First-principles data

PW91 predicts that TiSiO4 in I-4m2 (remark: doubtful) has a CBM effective mass of 1.07 m_e.
GGA-PBE predicts that KNaSbNbO6 in F-43m has a CBM effective mass of 0.35 m_e.